Simulation summary

ordered PdGe0.5Si0.5 (Pmn21, No. 31), (100) slab, 5.2 Å film by LDA (remark: doubtful: it includes the strain energy of another functional's geometry) -> surface energy γ 1.40 J m-2
PtS (platinum(II) sulfide) (P42/mmc, No. 131), (101) slab, 15.1 Å film by r2SCAN -> electron affinity (EA) 4.97 eV
ordered Mg0.5Zn0.5O (Pmc21, No. 26), Zn-site Ga, 12.5% Ga by r²SCAN+rVV10 -> calculated largest energy gap near the Fermi level 2.462 eV, calculated E_gap (HOMO-LUMO) 0.000 eV [expt.: Mg0.5Zn0.5O (alloy): band gap 4.5 eV (film)]
hcp silver, (0001) slab, 7.2 Å film by SCC-DFTB (tight binding) -> mean density of states in a window of roughly ±0.2 eV centred on EF 0.381 states/eV per atom
CaCuP (P63/mmc, No. 194) by r2SCAN -> mean density of states in a window of roughly ±0.2 eV centred on EF 0.106 states/eV per atom
ordered Ge0.2Si0.8 (Cm, No. 8), Si-site Al (site 1 of 8), 1 in 24 by PBE -> unit-cell edge length a 6.803 Å, unit-cell edge length b 3.930 Å, c-axis lattice parameter 16.09 Å, average bond length at the dopant site (4 nearest neighbors) 2.449 Å, relative variation of the volume per atom 0.866 %
Y3ScIn4Al4N12 (P3m1, No. 156), neutral vacancy on the N sublattice (site 1 of 6), 24-atom cell, from the pure elements by PBEsol -> formation enthalpy 3.84 eV
ordered Si0.5Ge0.5 (P3m1, No. 156), neutral H in an interstitial position, 32-atom cell by optB86b-vdW -> calculated E_gap (HOMO-LUMO) 0.000 eV
clinocervantite (antimony tetroxide), (001) slab, 9.1 Å film by r2SCAN -> vacuum work function 5.37 eV
Mg3CTe (Pm-3m), neutral Te vacancy, 40-atom cell, from the pure elements by SevenNet-l3i5 (machine-learned potential) -> formation enthalpy 2.59 eV
ordered Al0.5In0.5B3N4 (Cm, No. 8) by PBEsol+D3(BJ) -> calculated bandgap energy 1.86 eV
TiVSi4 (F222, No. 22) by SevenNet-0 (machine-learned potential) -> enthalpy of formation -0.53 eV per atom
ordered GaSe0.5S0.5 (Pmn21, No. 31), (100) slab, 9.3 Å film by r2SCAN (remark: doubtful) -> minimum interatomic distance 2.171 Å
AlSb (aluminum antimonide), (110) slab, 17.6 Å film by PET-OMAD-S (machine-learned potential) -> surface energy γ 0.61 J m-2
B2PN, sheet by HSE06 -> calculated bandgap energy 2.78 eV
BiSbSTe2 (R3m, No. 160) by LDA (VWN) -> electron band mass 0.20 m_e
Pb4GeSeTe4 (R3m, No. 160), (11-20) slab, 4.4 Å film by PBEsol -> mean NN distance 2.880 Å, geometric slab thickness excluding atomic radii 2.599 Å, minimum interatomic distance 2.515 Å
ordered Ta0.5Nb0.5C (P4/mmm, No. 123) by WC -> mean density of states in a window of roughly ±0.4 eV centred on EF 0.346 states/eV per atom
In2Ga2MgCdO8 (Cm) by MACE-MPA-0 (machine-learned potential) -> average volume per atom 12.7 Å³ per atom
W2Mo (Fmmm), (010) surface, 11.1 Å film by PBEsol -> mean density of states in a window of roughly ±0.2 eV centred on EF 0.684 states/eV per atom
rock-salt silver bromide, Ag-site Hg, 1 in 16 by PET-OMat-S (machine-learned potential) -> energy of substitution 0.47 eV
ordered Sn1.5Ge0.5C (P3m1, No. 156), C-site N (site 2 of 2), 25% N by PBE+D3(BJ) -> mean density of states in a window of roughly ±0.4 eV centred on EF 0.253 states/eV per atom
KNaGeF6 (F-43m, No. 216), (110) slab, 11.7 Å film by HSE06@PBE -> calculated bandgap energy 7.58 eV
Ba3ZrHf2O9 (P4/mmm, No. 123), Hf-site Fe, 1 in 4 by PBEsol (remark: doubtful) -> energy of substitution 7.66 eV
Ga2NP (P3m1, No. 156), (11-20) slab, 3.5 Å film by PET-MAD-S 1.6 (machine-learned potential) -> surface energy γ 0.36 J m-2
HfZrPtS6, neutral S antisite on the Pt site in a sheet, 36-atom cell, from the pure elements by vdW-DF2 (remark: doubtful: it includes the strain energy of another functional's geometry) -> formation enthalpy 1.96 eV
Cd2AsI (P3m1) by PBE+D3(BJ) -> average volume per atom 33.2 Å³ per atom
Na3Y3Se5S (Cm) by PBEsol -> average volume per atom 24.4 Å³ per atom
SnGeSi2C4 (Pm), neutral Ge-on-Sn antisite, 32-atom cell by PBE0@PBE -> calculated largest energy gap near the Fermi level 2.556 eV, calculated E_gap (HOMO-LUMO) 2.556 eV
Ti2HfCN2 (Imm2) by r2SCAN -> enthalpy of formation -1.70 eV per atom
Ag4Li3Zn (Im-3m, No. 229) by PET-OMat-S (machine-learned potential) -> average volume per atom 15.9 Å³ per atom
Ta2WNb2MoC3N3 (Cm, No. 8) by r2SCAN -> average volume per atom 10.6 Å³ per atom